Simulation summary

Crystal, Symmetry, System, Functional, Remark, Result
wurtzite AlN, P63mc, interstitial C, r2SCAN with HSE06 band edges, a lower state may be missing; such peaks were too low in GaN, "free-to-bound emission peak (radiative hole capture, initial q = 0) 1.72 eV"
amorphous In-Ga-Zn-O (In:Ga:Zn = 3:1:1), -, "O atom (neighbours In at 2.06 Å (which has 6 O), In at 2.15 Å (5 O), In at 2.19 Å (5 O)), defect-free, quenched sample 2, 1 eV broadening, energy scale calibrated to ZnO's measured peak", r2SCAN with a full core hole, not checked against measurements; a learned potential made the glass, oxygen K-edge photoabsorption cross section at peak 1 of 3 1.10 Mb; σ_abs at O K-edge peak 2 of 3 0.84 Mb; O K-edge XANES peak cross-section (peak 3 of 3) 0.49 Mb
S-for-Ni substitution at the Σ7 (321)[1̄11] STGB of CsCl-type NiAl, -, one solute atom per 0.92 nm², PBEsol, not checked against measurements, "Δ(2γ_int) per solute atom in the Rice-Wang model, solute at its most stable site on either fracture surface (negative = embrittling) -2.05 eV"
InGaZnO₄ in a low-density amorphous state at 5.53 g/cm³, -, "O atom (bonded to 3 Ga; 2.76 Å from the defect) at an O vacancy holding one H (charge -1; as H on metal; the missing O was bonded to 1 In, 1 Ga and 2 Zn; nearest metals Zn at 1.9 Å, Ga at 1.9 Å, In at 2.3 Å, Zn at 2.4 Å and Ga at 3.5 Å)", r2SCAN, "not checked against measurements; a learned potential made the glass; it may ionize in a larger cell; metals trap two of the electrons, and in HSE06 such forms are almost never as stable as charge +1; without the cell's charged background, about 0.2 eV higher per unit of positive charge; with the core hole its sign may differ", "O 1s binding energy shift in the initial-state approximation, relative to the O mean in the pristine film 0.16 eV; initial-state chemical shift of the O 1s XPS binding energy from the same atom's defect-free value -0.04 eV"
"vacancy-compensated Li-doped wurtzite Zn₀.₆₇Mg₀.₃₃O (Li on 4.17% of cation sites, vacancies on 2.08% of O sites)", -, "stress-free, one quasi-random Zn30Mg16Li2O47 cell", r2SCAN, not checked against measurements, "longitudinal bulk acoustic wave velocity along the c axis, open circuit 6.68 km s⁻¹"
clean surface of amorphous HfO₂, -, "etch step *Hf + *OH + HCl(g) → *Hf-Cl + H2O(g) (HCl turning OH into H2O; once the site has reacted with 1 HCl), 1.19 nm² cell", r2SCAN+rVV10, one patch of a glass that a learned potential made, "ZPVE correction to the activation barrier from the adsorbed state -0.04 eV; ΔZPE of the transition state relative to the separated reactants 0.00 eV; ZPE correction to the adsorption energy before reaction 0.04 eV; zero-point correction to ΔE_r, non-interacting reactants to non-interacting products 0.04 eV"
reactant complex of the gas-phase reaction Si(CH3)2(N(CH3)2)2 + Si(O)(OSiH3)2 → Si(CH3)2(N(CH3)2)(OSi(OSiH3)2(N(CH3)2)), -, "singlet; second reactant: a molecular model of a silanone, which is an Si=O; surface modeled: silica", PW6B95-D3(BJ)//ωB97X-D3(BJ), not checked against measurements, 298 K enthalpy referenced to the isolated reactants -182.6 kJ mol⁻¹
β-Si₃N₄, -, "defect pair of N-site C and the N vacancy, charge +2, C1 but nearly Cs symmetry, atom: the defect's C, with 3 Si as neighbours", r2SCAN, the structure may be metastable in r2SCAN, largest wavenumber from the one-atom partial Hessian (rest of the lattice frozen) 1080 cm^-1; Einstein-oscillator wavenumber ν̃_E for one atom vibrating along its second-stiffest axis in an otherwise rigid lattice 926 cm^-1; lowest vibrational wavenumber from the single-atom partial Hessian (all other atoms frozen) 423 cm^-1
"fluorinated α-Al2O3(0001), with 5.1 terminal F and 5.1 bridging F per nm²", -, "recoil ejection of AlF from the surface, kick along the outward normal to the group AlF as a whole, which has 2 Al-O and 1 Al-F bonds to the surface and whose Al lies 1.61 Å below the highest atom, 1.37 nm² cell at 0 K", r2SCAN molecular dynamics, not checked against measurements, "outward translational energy of desorbed AlF (estimated, 14.15 eV recoil) 0.82 eV; outward translational energy of desorbed AlF (estimated, 15.3 eV recoil) 2.00 eV"
an isolated pair of neutral Cu and Re atoms, -, "lowest electronic state found, head-on collision, by centre-of-mass energy", scalar-relativistic PBE0, "not checked against measurements; lacks spin-orbit coupling, which matters here", turning-point distance for a collision energy of 1 eV 1.905 Å; turning-point distance for a collision energy of 3 eV 1.784 Å; turning-point distance for a collision energy of 10 eV 1.576 Å; turning-point distance for a collision energy of 30 eV 1.340 Å; turning-point distance for a collision energy of 100 eV 1.082 Å
alpha-quartz SiO₂, -, "defect pair of Si-site Hf and a H interstitial defect, charge -1, atom: Si with 4 O at 1.63 to 1.67 Å and 1 H at 1.77 Å, 1.8 Å from the defect", r2SCAN, -, ground-state q_Bader(Si) 3.19 e; defect-induced change in the Bader charge on silicon -0.04 e
gas-phase reaction Ru(cyclo[CHCHCHCHN])(EtCp) + Si(OH)4 → Ru(cyclo[CHCHCHCHN])(OSi(OH)3) + EtCpH, -, "second reactant: a molecular model of a silanol, in a model with no Si-H; surface modeled: silica; EtCpH: 1-ethylcyclopentadiene", PW6B95-D3(BJ)//ωB97X-D3(BJ), not checked against measurements; the saddle lies below the separated products, H(TS) − H(separated reactants) at 298 K on the singlet (S = 0) surface 177.3 kJ mol⁻¹